* SrCa₂Zn₃ (space group P4/mmm, no. 123): HSE06 (remark: without LO-TO splitting) highest zone-center phonon frequency 169 cm⁻¹
* ordered Sn₀.₂Ge₀.₈ (space group R3m, no. 160), at a pressure of 1.5 GPa: r2SCAN lowest optical phonon at the zone centre (negative if imaginary) 38.86 cm⁻¹
* SrAu₂Si₂ (space group I4/mmm, no. 139): PBEsol formation energy -0.6 eV per atom
* ordered CaGa₀.₅Al₀.₅ (space group R3m, no. 160), cell parameters taken from Ba₂GaAl: HSE06+D3(BJ) (remark: doubtful: differences from other cells or methods may come from unequal k-meshes, smearings or other settings) lowest optical phonon at the zone centre (negative if imaginary) 50.17 cm⁻¹